{"compound": "amorphous Ta2O5 with 4.7 OH/nm²", "system": "reaction O-H* + Hf(NMe2)4 → O-Hf(NMe2)3* + HNMe2 (Hf(NMe2)4 = tetrakis(dimethylamido)hafnium), 1.27 nm² supercell, gas pressure 10 Pa", "method": "transition-state theory on r²SCAN+rVV10", "remark": "this method missed its lab check on sticking probabilities; an upper limit; no saddle was found; one patch of a glass that a learned potential made; the slab has a lower form; with estimated vibrations", "log10(net TOF / s⁻¹) at 150 °C, without competing reactions": 4.1, "log10(net TOF / s⁻¹) at 250 °C, without competing reactions": 4.1, "log10(net TOF / s⁻¹) at 350 °C, without competing reactions": 4.0, "log10(net TOF / s⁻¹) at 450 °C, without competing reactions": 4.0}